## NbIrCo2 intermetallic in Amm2, no. 38
DFT-r2SCAN results
ΔH_f: -0.2 eV atom⁻¹

## Al4Sb3Se in Cmmm
MACE-MPA-0 (machine-learned potential) results
ΔH_f: -0.1 eV atom⁻¹

## Ca5PdAg4 intermetallic in P4/mmm, no. 123
DFT-PBEsol results
ΔH_f: -0.4 eV atom⁻¹

## TaRuCoPt intermetallic in Pmmm, no. 47
SevenNet-0 (machine-learned potential) results
ΔH_f: -0.4 eV atom⁻¹

## ordered Cd0.125Mg0.875S0.75Se0.25 in P3m1, no. 156
DFT-PBEsol results
ΔH_f: -1.3 eV atom⁻¹

## CaSbAsO6 in P-31m, no. 162
MACE-MPA-0 (machine-learned potential) results
ΔH_f: -2.0 eV atom⁻¹

## AsOF in P21/c
r²SCAN+D3(BJ) results
ΔH_f: -1.8 eV atom⁻¹

## Mo5Ru3Ni2 intermetallic in Cm, no. 8
DFT-r2SCAN results
ΔH_f: 0.1 eV atom⁻¹

## mercury beryllium telluride (HgBe6Te7) in I-4m2, no. 119
DFT-r2SCAN results
ΔH_f: -0.4 eV atom⁻¹

## Y3NiZn2Al3 in P-62m
MS-B86bl results
ΔH_f: -0.6 eV atom⁻¹

## TaGe in Immm
RPA@r²SCAN results
ΔH_f: -0.3 eV atom⁻¹

## CoCu3In4 intermetallic in P4/mmm, no. 123
MACE-MPA-0 (machine-learned potential) results
remark: doubtful: it relaxed to a cell whose proportions differ from the given one's by over 8%
ΔH_f: 0.1 eV atom⁻¹

## La2AlLuO6 in Pm
MACE-MPA-0 (machine-learned potential) results
ΔH_f: -3.5 eV atom⁻¹

## Zr2BN in Cmcm, no. 63
rev-vdW-DF2 results
remark: doubtful: it includes the strain energy of another functional's geometry
ΔH_f: -1.4 eV atom⁻¹

## C7H4Cl2Se in P21/m, no. 11
PBEsol+D3(BJ) results
remark: doubtful: it includes the strain energy of another functional's geometry
ΔH_f: 0.2 eV atom⁻¹

## Ru2AgNiAl4 intermetallic in P4mm, no. 99
optB88-vdW results
ΔH_f: -0.5 eV atom⁻¹

## Ta2W2Co in I4/mmm
DFT (LDA) results
remark: not the ground state; doubtful
ΔH_f: -0.1 eV atom⁻¹

## SnSi7C2 in Cm
DFT-HSE06 results
remark: doubtful: it includes the strain energy of another functional's geometry
ΔH_f: 0.3 eV atom⁻¹

## Pd6AlSb in Amm2
DFT-PBEsol results
remark: doubtful: it relaxed to a cell whose proportions differ from the given one's by over 8%
ΔH_f: -0.5 eV atom⁻¹

## lead tin zinc telluride (Pb2SnZnTe4) in P4/mmm, no. 123
PET-MAD-S 1.6 (machine-learned potential) results
ΔH_f: -0.3 eV atom⁻¹

## Pb7SSe4Te2 in R-3m, no. 166
DFT-r2SCAN results
ΔH_f: -0.6 eV atom⁻¹

## NbW2CoAl2 intermetallic in Pmma, no. 51
SevenNet-0 (machine-learned potential) results
remark: doubtful: it relaxed to a cell whose proportions differ from the given one's by over 8%
ΔH_f: -0.2 eV atom⁻¹

## niobium tungsten vanadium oxide (Nb2WVO8) in Cmmm, no. 65
DFT-r2SCAN results
remark: not the ground state
ΔH_f: -2.6 eV atom⁻¹

## Li2GeTe3 in Imm2, no. 44
DFT (LDA) results
ΔH_f: -0.4 eV atom⁻¹